| crystal | symmetry | case | functional | remark | result |
|---|---|---|---|---|---|
| non-crystalline InGaZnO<sub>4</sub> | - | Zn atom (with a share of the trapped electrons; neighbours O at 1.91, 2.04 and 2.12 Å; nearest metal In at 2.48 Å; 2.24 Å from the defect) at interstitial H (charge -1; as a hydroxyl; nearest metals Zn at 2.2 Å, Zn at 2.4 Å, In at 2.8 Å, Ga at 2.9 Å and Zn at 3.1 Å) | DFT-r2SCAN | not checked against measurements; a learned potential made the glass; metals trap two of the electrons, and in HSE06 such forms are almost never as stable as charge +1; includes a lasting rearrangement of the glass; without the cell's charged background, about 0.2 eV higher per unit of positive charge; with the core hole its sign may differ | initial-state Zn 1s core-level binding energy shift relative to the Zn average in the defect-free film 0.58 eV; initial-state Zn 1s core-level binding energy shift relative to the same atom in the defect-free structure 1.06 eV |
| pristine Ru(0001) | - | C atom (bonded to 3 H and N; one of 6 alike) of intact adsorbed SiH(NMe2)3, coverage = 0.99/nm2 | r2SCAN on r2SCAN+rVV10 geometries | at best metastable, as a reacted form is lower | ground-state q<sub>Bader</sub>(C) 0.23 e; Bader atomic charge q(C) in the core-hole final state, hole charge counted -0.82 e; adsorbate Bader electron gain in the core-hole state (overstates charge transfer) 0.56; spread of the C 1s initial-state shifts across like atoms (highest minus lowest) 0.17 eV |
| an isolated pair of neutral O and Na atoms | - | lowest electronic state found, relative to the separate atoms | scalar-relativistic CCSD(T) | not checked against measurements | two-body interaction energy at 1.4 Å separation 1.487 eV; two-body interaction energy at 1.5 Å separation -0.270 eV; two-body interaction energy at 1.6 Å separation -1.335 eV |
| 3C-carborundum | - | missing silicon atom, 3C polytype, charge +1, spin 1/2, about C2v symmetry, nucleus: C with 4 Si at 1.89 to 1.90 Å, 5.43 Å from the atom with the most spin, mean of 4 alike | PBEsol on HSE06 geometries | a lower, rearranged state exists; the state is in doubt; may be spin-contaminated | isotropic HFCC for ¹³C -2.50 MHz; ¹³C anisotropic hyperfine parameter b (A∥ = a + 2b) -0.93 MHz; integrated spin magnetization in the atom's Voronoi volume -0.009 electrons |
| an isolated pair of neutral Mn and Pb atoms | - | lowest electronic state found, spin-unrestricted | scalar-relativistic r2SCAN | spin-contaminated, so the true ground state's may differ | number of excess majority-spin electrons at a distance of 1.2 Å 1; number of excess majority-spin electrons at a distance of 1.3 Å 1; number of excess majority-spin electrons at a distance of 1.4 Å 1; number of excess majority-spin electrons at a distance of 1.5 Å 3; number of excess majority-spin electrons at a distance of 1.6 Å 3; number of excess majority-spin electrons at a distance of 1.8 Å 3 |
| amorphous Si3N4 with 4.3 NH2 and 4.3 NH per nm² | - | reaction N-H* + HfI4 → N-HfI3* + HI at a full inhibitor layer of acetic acid (bound by AcOH + NH2* → C2H3O2* + NH3; 4.3 per nm²), 1.16 nm² cell, gas at 10 Pa | transition-state theory on r2SCAN+rVV10 | not checked against measurements; its edge-sharing tetrahedra may be unusually reactive; one patch of a glass that a learned potential made; the slab has a lower form; with estimated vibrations | log10 of net reaction events per site per second at 150 °C, disregarding competing reactions -7.8; log10 of net reaction events per site per second at 250 °C, disregarding competing reactions -5.2; log10 of net reaction events per site per second at 350 °C, disregarding competing reactions -4.8 |
| amorphous Al<sub>2</sub>O<sub>3</sub> with 7.2 OH/nm² | - | methylsilane adsorbed, 1.11 nm² surface unit cell | transition-state theory on rev-vdW-DF2//r2SCAN+rVV10 | not checked against measurements; includes a surface proton's move; one patch of a glass that a learned potential made; the slab has a lower form | Arrhenius activation energy for molecular desorption (250 °C) 0.32 eV; log10[k<sub>des</sub>,mol (s⁻¹)] at 150 °C 11.8; log10[k<sub>des</sub>,mol (s⁻¹)] at 250 °C 12.5; log10[k<sub>des</sub>,mol (s⁻¹)] at 350 °C 13.0 |
| SrTiO<sub>3</sub> in its perovskite form | - | (110) film clamped to the lattice of BaSnO3, space group Cc, pseudocubic axes a ≤ b | r2SCAN+rVV10 | not checked against measurements; omits the quantum motion that keeps real SrTiO3 non-polar | mean polar off-centring of titanium along the a axis 0.126 Å; avg. Ti polar shift ∥ b 0.126 Å; average polar shift of Ti in the c direction 0.194 Å |
| orthorhombic Al<sub>5</sub>La<sub>4</sub>Br<sub>2</sub> | Cmmm, #65 | crystal structure from r2SCAN, cell edges c, a, b in order of increasing length | LAK + Boltzmann transport with a constant mean free path | not checked against measurements | orbital contribution to the transverse MR ratio (3-axis avg., B·λ = 100 T·nm) 3.6 %; orbital contribution to the transverse MR ratio (3-axis avg., B·λ = 1000 T·nm) 82 %; longitudinal Lorentz-force magnetoresistance Δρ/ρ<sub>0</sub> (three-axis mean, B × mean free path = 100 T nm) 1.7 %; longitudinal Lorentz-force magnetoresistance Δρ/ρ<sub>0</sub> (three-axis mean, B × mean free path = 1000 T nm) 27 % |
| hydroxylated α-cristobalite SiO<sub>2</sub>(101) (single silanols, 4.9 OH/nm²) | - | N atom (in C6H20HfN3O3Sn; bonded to 2 C, Sn and Hf) of the adsorbed product of the step Sn-O-H* + Hf(NMe2)4 → Sn-O-Hf(NMe2)3* + HNMe2 (earlier: SnCl4 binds at O-H and loses Cl as HCl, then H2O replaces the grafted group's Cl with OH, releasing HCl (three times)), coverage = 0.61/nm2 | HSE06 ΔSCF on r2SCAN+rVV10 geometries | not checked against measurements; the product may have lower forms | N 1s BE shift from N attached to 2 C and one Hf in TDMAHf vapor 1.65 eV |
| oxygen adatom layer on the silicon-terminated Mo<sub>5</sub>Si<sub>3</sub>(110) surface | - | 1.01 nm² surface supercell | RPBE//rev-vdW-DF2 | not checked against measurements; the surface itself rearranges; at best metastable in rev-vdW-DF2 | integral formation energy per adsorbate at 23.9 nm⁻², referred to gaseous O<sub>2</sub> -2.73 eV |
| amorphous ternary oxide containing indium and gallium in a mole ratio of 1 to 1 | - | O atom (bonded to 1 In and 2 Ga; 3.12 Å from the defect) at an O vacancy holding one H (charge -1; as H on metal; the missing O was bonded to 3 In and 1 Ga; nearest metals In at 2.0 Å, Ga at 2.1 Å, In at 2.2 Å, In at 2.4 Å and Ga at 3.2 Å) | HSE06 on r2SCAN geometries | such values missed their lab check; a learned potential made the glass; it may ionize in a larger cell; metals trap two of the electrons, and in HSE06 such forms are almost never as stable as charge +1 | NQCC C_Q for ¹⁷O 5.36 MHz |
| Si dangling bond (backed by two N and one O) with added OH near the interface of Si2N2O on Si(001) | - | depth in a-Si<sub>2</sub>N<sub>2</sub>O = 3.5 Å, relative to interface 1 | HISS | one site in one model; shallow levels aren't counted; a lower structure may be missing | thermodynamically stable charge state across the entire band gap of Si 0.00 e |
| Be interstitial in a-Ta<sub>2</sub>N | - | atom relaxed after insertion at the largest voids, unweighted mean over sites | DFT-r2SCAN | not checked against measurements; a learned potential made the glass; the glass settled further at some sites | solution energy with bulk beryllium as the reference state -0.22 eV |
| the aqueous cleavage of the Ge-Si bond of Ge(SiH3)(OH)2-SiH3 (a cluster model of SiGe) by HF with H3O⁺ | - | 3 further explicit waters, etchant at 1 mol/L, its parts already together, associative path | ωB97M-V/SMD//B3LYP-D4 | this method missed its lab check | Gibbs free energy of association of the separated reactants into the reactant complex at 25 °C 9.2 kJ/mol; free energy of TS1 (Ge–F formation with H transfer) relative to the isolated reactants at 25 °C 11.6 kJ/mol; ΔG for forming the first intermediate, an adduct, from the separate reactants at 25 °C -2.9 kJ/mol; G(INT2) − G(separated reactants) at 25 °C (bond broken, new group on the center) 159.0 kJ/mol; relative Gibbs energy of the post-reaction complex (25 °C, separated reactants as zero) -31.1 kJ/mol |
| bare NiAl (110) substrate | - | S atom (bonded to 2 Ni and 2 Al of the surface) of reacted SF4 (split into S (on Al and Ni), 2 × F (on Al and Ni) and 2 × F (on Al)), coverage = 1.08/nm2 | RPBE ΔSCF on r2SCAN+rVV10 geometries | not checked against measurements; other products may be lower | S 2p3/2 chemical shift from sulfur bonded to 4 F in the free SF<sub>4</sub> molecule, vacuum-referenced by adding the adsorbate-free surface's work function -10.92 eV |
| wurtzite gallium mononitride | P6<sub>3</sub>mc, #186 | substitutional hafnium on the gallium site, lowest formation energy configuration for each q | DFT-r2SCAN | not checked against measurements | minimum principal component of the elastic dipole tensor, charge state +1, Fermi level at the valence band maximum (positive for expansion) 4.9 eV; middle eigenvalue of the elastic dipole tensor, charge state +1, E<sub>F</sub> at the valence band maximum (positive for lattice expansion) 11.1 eV; elastic dipole tensor, max. principal value (q = +1, E<sub>F</sub> at VBM, > 0 for expansion) 11.1 eV |
| Cu2O(100) with 5.6 bridging OH per nm² (a model of copper's native oxide) | - | 3-hexyne adsorbed, 1.43 nm² cell | r2SCAN+rVV10 | - | shift in the slab cell's dipole moment caused by adsorption (positive end towards vacuum counted as positive) 0.19 e Å; ZPE correction to the adsorption energy 0.02 eV; entropy change on adsorption (harmonic approximation, 250 °C, 1 bar) -165 J/(mol K) |
| decomposition of surface-bound Ti(CH<sub>3</sub>)Cl to surface-bound TiCl and CH<sub>3</sub> on aluminum-terminated Al<sub>3</sub>Ti(110) | - | - | rev-vdW-DF2 | this method puts whole depositions too far uphill | ΔE<sub>rxn</sub> (species adsorbed separately) 0.56 eV |
| an isolated pair of neutral Ba and Pb atoms | - | lowest electronic state found, head-on collision, by centre-of-mass energy | scalar-relativistic ωB97M-V | not checked against measurements; lacks spin-orbit coupling, which matters here | r<sub>min</sub> at 1 eV 2.457 Å; r<sub>min</sub> at 3 eV 2.252 Å; r<sub>min</sub> at 10 eV 1.973 Å; r<sub>min</sub> at 30 eV 1.677 Å; r<sub>min</sub> at 100 eV 1.341 Å |
| bare Ta(110) | - | surface Ta atom (bonded to 10 Ta, and to O of the adsorbate; 0.1 Å above the adsorbate-free surface's top heavy atom; one of 2 alike) beside intact adsorbed MeOH, coverage 0.81 per nm² | RPBE ΔSCF on r2SCAN+rVV10 geometries | at best metastable, as a reacted form is lower | BE(Ta 4f7/2) relative to the Fermi edge with single-line experimental calibration 22.06 eV; Ta 4f7/2 CLS relative to the substrate component 0.49 eV |
| hydroxylated bixbyite In2O3(111), with 3.4 bridging OH per nm², after replacing 1.1 OH per nm² by Cl | - | reaction OH(surface) + HCl(g) → Cl(surface) + H2O(g), 1.78 nm² cell | RPBE//r2SCAN+rVV10 | not checked against measurements | average ΔE of reaction over the coverage range from zero to the present coverage -0.86 eV; mean energy of reaction for raising the coverage from 0.6 per nm² to this value -0.85 eV |
| amorphous HfO<sub>2</sub> with 6.7 OH/nm² | - | reaction O-H* + HfCl4 → O-HfCl3* + HCl at a full inhibitor layer of butylphosphonic acid (bound by BuPO3H2 + OH* → PC4H10O3* + H2O; 3.3 per nm²), 1.19 nm² slab cell, gas phase at 10 Pa | transition-state theory on r2SCAN+rVV10 | not checked against measurements; one patch of a glass that a learned potential made; the top may be a constrained point on the way into the layer; with estimated vibrations | base-10 logarithm of the Arrhenius A factor for reaction from the adsorbed precursor state in s⁻¹ at 250 °C 12.4; log10(k/s⁻¹) from the adsorbed state at 250 °C 3.6 |
| C54 TiSi<sub>2</sub> with Mo substituted on Si sites at the (011) twin boundary | - | one solute atom per 1.13 nm², Miller indices for the setting with short a, intermediate b and long c | DFT-r2SCAN | not checked against measurements; the fracture surfaces are metastable | Rice-Wang change in work of separation per solute atom, solute at its most stable site on either fracture surface (negative if embrittling) -0.42 eV; solute-induced change in work of separation, with the solute at its most stable site on either fracture surface -0.06 J m⁻²; E<sub>seg</sub>^FS (substitutional in bulk TiSi<sub>2</sub> → lowest-energy site on either fracture surface, negative = bound) -0.78 eV |
| the gas-phase dissociative ionization e⁻ + MoO2Cl2(OMe2) → MoO2Cl2 + Me2O⁺ + 2 e⁻ | - | - | r2SCAN-D4//ωB97X-D3(BJ) | not checked against measurements | reaction threshold energy from thermochemistry at 0 K 9.90 eV |
| bare Mo(110) | - | C atom (bonded to 3 H and Si; one of 3 alike) of intact adsorbed SiMe3Cl, coverage 0.89 per nm² | PBEsol ΔSCF on r2SCAN+rVV10 geometries | not checked against measurements; at best metastable, as a reacted form is lower | C 1s core-level shift (CLS) referenced to C with 3 H and one Si as neighbors in the free chlorotrimethylsilane molecule, with the adsorbate-free substrate's work function added -1.06 eV |
| Pca2₁ ZrO<sub>2</sub> with 3.12% Mg on cation sites, compensated by vacancies on 1.56% of O sites | - | in-plane lattice fixed to the polar phase's (001) plane at -3% biaxial strain, most stable orientation of this phase, one Zr<sub>31</sub>MgO<sub>63</sub> special quasirandom structure | r2SCAN+rVV10 | not checked against measurements | theoretical bandgap (counting any defect levels) 4.0 eV |
| gas-phase dissociative ionization e⁻ + Ti(NH2)2(NMe2) → Ti(NH2)2 + NMe2⁺ + 2 e⁻ | - | - | PBE0-D3(BJ)//ωB97X-D3(BJ) | not checked against measurements; a ground state's spin is unsure; the ion is taken intact, though it has a lower isomer | reaction threshold energy from thermochemistry at 0 K 12.18 eV |
| antiparallel HfS<sub>2</sub> bilayer at the midpoint of the sliding path from AbC AcB to AbC BaC | - | -4% equibiaxial strain, bottom-up stacking notation, uppercase anions | DFT (LDA) | not checked against measurements | relative stacking energy (AbC AcB set to zero) 10.08 meV per unit cell; interlayer separation measured between the facing planes of atoms 2.927 Å |
| gas-phase reaction HfI4 + Si(OCH3)(OSiH3)3 → Hf(OSi(OSiH3)3)I3 + CH3I | - | second reactant: a molecular model of a methoxy group; surface modeled: silica | r2SCAN-D4//ωB97X-D3(BJ) | not checked against measurements; another of the model's groups binds in the highest saddle, which may lie too low | ΔH‡(298 K) relative to separated reactants on the singlet surface 114.3 kJ/mol |
| gas-phase reaction Ti(NMe2)3(OSiH3) → Ti(NMe2)3 + OSiH3 | - | - | a collision-limit estimate on CCSD(T)//PBE0-D3(BJ) | not checked against measurements | common logarithm of an upper bound on the high-pressure-limit rate constant in s⁻¹ at 200 °C -41.3; common logarithm of an upper bound on the high-pressure-limit rate constant in s⁻¹ at 300 °C -30.8; common logarithm of an upper bound on the high-pressure-limit rate constant in s⁻¹ at 400 °C -23.4 |
| amorphous mixed oxide of indium, gallium and zinc in the atomic proportions 1:3:6 | - | O atom (bonded to 1 In, 1 Ga and 2 Zn; 3.23 Å from the defect) at an O vacancy holding one H (charge +1; as H on metal; the missing O was bonded to 1 Ga and 3 Zn; nearest metals Ga at 1.7 Å, Zn at 2.1 Å, Zn at 2.4 Å, Zn at 2.8 Å and Zn at 3.3 Å) | DFT-r2SCAN | not checked against measurements; a learned potential made the glass; without the cell's charged background, about 0.2 eV higher per unit of positive charge; with the core hole its sign may differ | initial-state O 1s core-level binding energy shift relative to the O average in the defect-free film 0.12 eV; initial-state O 1s core-level binding energy shift relative to the same atom in the defect-free structure 0.18 eV |